We ran r2SCAN on Rb2Pd(BrO3)6 in R-3 and found that its mean atomic volume is 16 A^3/atom.
When a (110) slab of La₃GaO₆ in Cmc2₁ is calculated with r2SCAN, the valence band maximum below the vacuum level is 5.0 eV.
We ran r2SCAN on SrBiO₃ in P2₁/c (remark: without LO-TO splitting) and found that its ω_max(Γ) is 556 cm⁻¹.
When LiHfAl₆ in Fm3̄m is calculated with r2SCAN, the mean atomic volume is 16 A^3/atom.
When a dilute Pt impurity in Nb₅N₆ in P6₃/mcm is calculated with r2SCAN, the Pt solution energy E_sol is 3.02 eV, the ΔH_sol(Pt) at saturation is 3.34 eV and the Pt impurity relaxation volume Ω_rel is 7.7 Å³.
When scheelite-type RbReO₄ is calculated with r²SCAN+rVV10, the heat of formation is -2.1 eV atom⁻¹. Experimentally, it has a formation enthalpy of -256.9 kcal/mol (298 K).
We ran G₀W₀@r²SCAN (with r²SCAN's spin-orbit coupling added) on ordered Cd₀.₈Zn₀.₂Se in R3m and found that its calculated lowest direct energy gap at the G0W0 level including spin–orbit interaction is 1.67 eV and its calculated G0W0+SOC direct–fundamental gap difference is 0.00 eV.
When Zr₂CoCuGe₂ in Pmc2₁ is calculated with r2SCAN, the maximum local magnetic moment is 1.27 μB, the saturation magnetization is 0.00 T, the absolute value of the spin polarization at EF is 0.00 % and the magnetic energy difference ΔE = E_other − EFM (lowest-energy other order) is -49 meV per magnetic atom.
We ran r²SCAN+rVV10 on Y₃ThBi₄ in Cmmm and found that its elongation of the crystal's equilibrium form is 1.04, its flatness of the Wulff construction is 1.003, its area-weighted mean surface energy from the Wulff construction is 0.69 J/m², its formation energy of a 5 nm nanoparticle is -0.847 eV atom⁻¹ and its sphericity of the Wulff shape is 0.81.
When SrLaAlO4 in I4mm is calculated with r2SCAN, the net magnetization is 0.0 Bohr magnetons per atom.
When a (110) slab of Fe₃GaAl₂ in Pmmm is calculated with r2SCAN, the work function φ is 4.5 eV.
We ran the study of a defect (r²SCAN+rVV10, against HSE06's band edges) on Asᵢ in ordered InSb₀.₁₂₅As₀.₈₇₅ in F4̄3m and found that its defect formation energy (DFE) with EF at the center of the band gap, under defect-favoring growth conditions is 2.70 eV and its formation energy of the interstitial with the Fermi level at midgap, referenced to the pure element is 2.38 eV.
We ran r2SCAN on MgZr3C2 in P63/mmc and found that its bulk modulus is 114 GPa.
When Sr₂₃PbHf₄O₃₂ in Cmmm is calculated with r2SCAN, the density ρ is 5.50 g/cm3, the energy above the lowest-energy combination of other phases is 32 meV atom⁻¹ and the cohesive energy Ec is 5.79 eV atom⁻¹.
When a (310) slab of Ta₁₁Pt₄ in P4₂/mnm is calculated with r2SCAN, the work function φ is 4.5 eV.
When NiCo₃O₈ in R3̄m is calculated with r²SCAN+U+rVV10, the mean atomic volume is 10 A^3/atom.
When CdZnTe2 in I-42d is calculated with G₀W₀@r²SCAN, the calculated Eg^G₀W₀ is 2.05 eV.
When Nb₃MoSe₈ in R3m is calculated with r²SCAN+rVV10, the interlayer slip barrier per unit area is 1.87 meV/Å² and the barrier height for layer gliding (at the higher-barrier gap where there are two) is 1.87 meV/Å².
We ran HSE06 on AcGaO3 in Pm-3m and found that its calculated energy band gap is 5.0 eV.
When the (101) surface of Zr4ZnSi in P4/mcc is calculated with r2SCAN, the surface energy is 1.9 J/m².
We ran r2SCAN on Mn₂ZnGa in P4/mmm and found that its elongation of the crystal's equilibrium form is 1.01, its flatness of the Wulff construction is 1, its area-weighted mean surface energy from the Wulff construction is 1.37 J/m², its formation energy of a 5 nm nanoparticle is -0.029 eV atom⁻¹ and its sphericity of the Wulff shape is 0.92.
When a dilute Al impurity in anti-CdI2-type Ta₂C is calculated with r2SCAN, the E_sol(Al_Ta) is 1.15 eV, the ΔH_sol(Al on Ta site) at saturation is 1.52 eV and the relaxation volume of Al on the Ta site is -1.9 Å³.
We ran r²SCAN+rVV10 on a (011̄8) slab of Y₄GeS₃ in R3̄m and found that its surface energy is 0.9 J/m².
When BaFeF₅ in P2₁2₁2₁ is calculated with r²SCAN+rVV10, the heat of formation is -3.4 eV atom⁻¹.
We ran r2SCAN on Pu₂Hg₃Bi₃ in Pmmm and found that its net magnetization is 0.0 Bohr magnetons per atom.
When PdIn₂ in Fm3̄m is calculated with r2SCAN, the heat of formation is -0.5 eV atom⁻¹.
We ran r2SCAN on CaScBi in I4/mmm and found that its surface energy of the most stable facet and termination is 0.43 J/m² and its WF of the most easily formed facet in its most stable termination is 2.03 eV.
We ran r2SCAN on a (211) slab of Nb₄CuSi in P4/mcc and found that its work function φ is 4.2 eV.
We ran r²SCAN+rVV10 on a (101̄1) slab of La₃CuSiS₇ in P6₃ and found that its surface energy is 0.9 J/m².
We ran r2SCAN on the (311) surface of Mn15Ni16Bi in Fm-3m (remark: perhaps lowered by a distortion) and found that its surface energy is 1.9 J/m².
When olivine-type NaErGeO₄ is calculated with r2SCAN, the density ρ is 5.74 g/cm3 and the energy above the lowest-energy combination of other phases is -35 meV atom⁻¹.
We ran r²SCAN+rVV10 on CuNb₄Te₂Se₆ in C2/m and found that its interlayer slip barrier per unit area is 2.79 meV/Å² and its barrier height for layer gliding (at the higher-barrier gap where there are two) is 2.79 meV/Å².